First-principles data

crystal & symmetry & system & theory & remark & result \\
\hline
IGZO (InGaZnO4) & P2/m & complex formed by Mg incorporated on the Zn sublattice and N incorporated on the O sublattice, cation-ordered structure, O site coordinated by 2 Ga + 2 Zn, average distance 1.99 Å, total magnetic moment 2 μB for q = +3 and 1 μB for q = +2, metastable configuration for q = +3 & HSE06 & one charge is never the lowest (negative U); the pair isn't bound at some charges; such energies were too low in their lab check & vertical emission energy for radiative electron capture at charge state +3 0.70 eV; vertical photoionisation energy for hole release from charge state +3 2.32 eV \\
anatase titania & I41/amd & Mn incorporated on the Ti sublattice, spin magnetic moments of 4 and 5 μB in charge states -1 and -2, respectively & DD-r²SCAN & a lower electronic state was found; the host also self-traps holes; such values missed their lab check & vertical transition energy for radiative hole capture, initial charge state -2 1.81 eV \\
silicon-I & - & complex formed by substitutional Sn and the Ni interstitial, spin magnetic moments of 1 and 0 μB in charge states +1 and 0, respectively & DD-r²SCAN & the pair isn't bound at some charges; such values missed their lab check & vertical emission energy for radiative electron capture at charge state +1 0.97 eV; vertical electron photoionization energy of the defect in charge state 0 1.13 eV; vertical photoionisation energy for hole release from charge state +1 0.18 eV \\
monoclinic zirconium dioxide & - & Pb incorporated on the Zr sublattice, spin magnetic moments of 1 and 0 μB in charge states +1 and 0, respectively & DD-r²SCAN & such values missed their lab check & vertical emission energy for radiative electron capture at charge state +1 3.87 eV \\
HfO2 & Pca21 & interstitial O, net spin 0 μB at charge +2 and 1 μB at charge +1, in a metastable form at charge +2 & HISS & a lower electronic state was found; one charge is never the lowest (negative U); such values missed their lab check & vertical emission energy for radiative electron capture at charge state +2 1.17 eV; vertical photoionisation energy for hole release from charge state +2 5.80 eV \\
zinc-blende gallium(III) arsenide & F-43m & complex formed by Te incorporated on the As sublattice and an As vacancy, spin magnetic moments of 0 and 1 μB in charge states +2 and +1, respectively & r2SCAN & one charge is never the lowest (negative U); such energies were too low in their lab check & vertical emission energy for radiative electron capture at charge state +2 0.12 eV; vertical photoionisation energy for hole release from charge state +2 0.84 eV \\
beta-Ga2O3 & C2/m & S on O's site next to a vacancy of Ga, on the Ga site with 4 O neighbours at a mean 1.84 Å and the O site with 3 Ga neighbours at a mean 1.87 Å, net spin 1 μB at charge +2 and 0 μB at charge +1, in a metastable form at charge +1 & DD-r²SCAN & it has rearranged away from the named sites; one charge is never the lowest (negative U); the same atoms are lower as another defect; such values missed their lab check & vertical emission energy for radiative electron capture at charge state +2 0.14 eV; vertical electron photoionization energy of the defect in charge state +1 3.41 eV \\
cubic aluminum arsenide & - & Al vacancy, spin magnetic moments of 3 and 2 μB in charge states 0 and -1, respectively & r2SCAN & the spin is unsure; such energies were too low in their lab check & vertical emission energy for radiative electron capture at charge state 0 1.07 eV; vertical electron photoionization energy of the defect in charge state -1 1.46 eV; vertical transition energy for radiative hole capture, initial charge state -1 0.34 eV; vertical photoionisation energy for hole release from charge state 0 0.74 eV \\
bixbyite In2O3 & Ia-3 & As on O's site, net spin 1 μB at charge +2 and 0 μB at charge +1 & DD-r²SCAN & it has rearranged away from the named sites; one charge is never the lowest (negative U); such values missed their lab check & vertical emission energy for radiative electron capture at charge state +2 0.67 eV; vertical electron photoionization energy of the defect in charge state +1 2.33 eV \\
periclase (magnesia) & - & Au incorporated on the Mg sublattice, spin magnetic moments of 2 and 1 μB in charge states +1 and 0, respectively & HSE06 & the spin is unsure; such energies were too low in their lab check & vertical emission energy for radiative electron capture at charge state +1 2.78 eV; vertical electron photoionization energy of the defect in charge state 0 5.38 eV; vertical transition energy for radiative hole capture, initial charge state 0 1.16 eV; vertical photoionisation energy for hole release from charge state +1 3.76 eV \\
sapphire (aluminum oxide) & - & Ta interstitial, spin magnetic moments of 1 and 2 μB in charge states +2 and +1, respectively & r2SCAN & one charge is never the lowest (negative U); such energies were too low in their lab check & vertical emission energy for radiative electron capture at charge state +2 1.66 eV; vertical electron photoionization energy of the defect in charge state +1 3.84 eV; vertical transition energy for radiative hole capture, initial charge state +1 3.31 eV; vertical photoionisation energy for hole release from charge state +2 5.49 eV \\
wurtzite zinc(II) oxide & P63mc & Pt incorporated on the Zn sublattice, spin magnetic moments of 2 and 1 μB in charge states +2 and +1, respectively & HISS & the spin is unsure; such values missed their lab check & vertical emission energy for radiative electron capture at charge state +2 1.28 eV; vertical electron photoionization energy of the defect in charge state +1 3.33 eV; vertical transition energy for radiative hole capture, initial charge state +1 0.13 eV; vertical photoionisation energy for hole release from charge state +2 2.18 eV \\
ordered Hf0.5Zr0.5O2 & Pc & Rh incorporated on the Hf sublattice, N↑ − N↓ equivalent to 1 μB at q = -4 and 0 μB at q = -5, higher-lying local minimum at q = -5 & DD-r²SCAN & it has rearranged away from the named sites; one charge is never the lowest (negative U); the host also self-traps holes; such values missed their lab check & vertical transition energy for radiative hole capture, initial charge state -5 4.44 eV \\
hexagonal lanthana & P-3m1 & Sn incorporated on the La sublattice, N↑ − N↓ equivalent to 0 μB at q = +1 and 1 μB at q = 0, higher-lying local minimum at q = 0 & HSE06 & one charge is never the lowest (negative U); the host also self-traps holes; such energies were too low in their lab check & vertical transition energy for radiative hole capture, initial charge state 0 1.31 eV \\
β-silicon nitride & P63/m & Tc incorporated on the Si sublattice, spin magnetic moments of 0 and 1 μB in charge states -1 and -2, respectively & r2SCAN & such energies were too low in their lab check & vertical emission energy for radiative electron capture at charge state -1 0.16 eV; vertical electron photoionization energy of the defect in charge state -2 1.80 eV; vertical transition energy for radiative hole capture, initial charge state -2 3.19 eV; vertical photoionisation energy for hole release from charge state -1 4.82 eV \\
4H-silicon carbide & - & complex formed by Cl incorporated on the C sublattice and the C self-interstitial, at the h site of C, total magnetic moment 0 μ_B for q = +1 and 1 μ_B for q = 0, metastable configuration for q = +1 & DD-r²SCAN & it has rearranged away from the named sites; such values missed their lab check & vertical emission energy for radiative electron capture at charge state +1 0.57 eV; vertical electron photoionization energy of the defect in charge state 0 1.63 eV; vertical transition energy for radiative hole capture, initial charge state 0 1.87 eV; vertical photoionisation energy for hole release from charge state +1 2.93 eV \\
alpha-quartz silicon dioxide & - & complex formed by Zr incorporated on the Si sublattice and the Li interstitial, spin magnetic moments of 0 and 1 μB in charge states +1 and 0, respectively & HSE06 & such energies were too low in their lab check & vertical emission energy for radiative electron capture at charge state +1 0.43 eV; vertical electron photoionization energy of the defect in charge state 0 2.92 eV; vertical transition energy for radiative hole capture, initial charge state 0 4.90 eV; vertical photoionisation energy for hole release from charge state +1 7.40 eV \\
α-gallium(III) nitride & - & Ta interstitial, spin magnetic moments of 0 and 1 μB in charge states +3 and +2, respectively & HSE06 & the same atoms are lower as another defect; such energies were too low in their lab check & vertical emission energy for radiative electron capture at charge state +3 0.38 eV; vertical electron photoionization energy of the defect in charge state +2 1.65 eV; vertical transition energy for radiative hole capture, initial charge state +2 1.57 eV; vertical photoionisation energy for hole release from charge state +3 2.84 eV \\
rutile germania & P42/mnm & Nb incorporated on the Ge sublattice, spin magnetic moments of 0 and 1 μB in charge states +1 and 0, respectively & HSE06 & such energies were too low in their lab check & vertical emission energy for radiative electron capture at charge state +1 0.09 eV; vertical electron photoionization energy of the defect in charge state 0 1.71 eV; vertical transition energy for radiative hole capture, initial charge state 0 2.07 eV; vertical photoionisation energy for hole release from charge state +1 3.69 eV \\
α-beryllia & - & Li incorporated on the Be sublattice, spin magnetic moments of 1 and 0 μB in charge states 0 and -1, respectively & HSE06 & such energies were too low in their lab check & vertical emission energy for radiative electron capture at charge state 0 7.21 eV; vertical photoionisation energy for hole release from charge state 0 2.35 eV \\
c-boron arsenide & - & Mn incorporated on the B sublattice, spin magnetic moments of 3 and 4 μB in charge states +1 and 0, respectively & HISS & may be a broken-symmetry spin state; such values missed their lab check & vertical emission energy for radiative electron capture at charge state +1 1.99 eV; vertical photoionisation energy for hole release from charge state +1 0.16 eV \\
2H-aluminum nitride & - & complex formed by Ga incorporated on the Al sublattice and a N vacancy, spin magnetic moments of 1 and 0 μB in charge states +2 and +1, respectively & HSE06 & such energies were too low in their lab check & vertical emission energy for radiative electron capture at charge state +2 3.54 eV; vertical photoionisation energy for hole release from charge state +2 2.05 eV \\
zircon-type hafnium orthosilicate & - & Mn incorporated on the Hf sublattice, spin magnetic moments of 4 and 3 μB in charge states +1 and 0, respectively & HSE06 & the spin is unsure; such energies were too low in their lab check & vertical emission energy for radiative electron capture at charge state +1 5.47 eV; vertical photoionisation energy for hole release from charge state +1 1.77 eV \\
cubic yttria & - & Zn incorporated on the Y sublattice, Y site type: 6 × O at mean 2.28 Å, spin polarization 2 μB at q = +1 and 1 μB at q = 0 & DD-r²SCAN & the same atoms are lower as another defect; the host also self-traps holes; such values missed their lab check & vertical transition energy for radiative hole capture, initial charge state 0 0.38 eV; vertical photoionisation energy for hole release from charge state +1 2.93 eV \\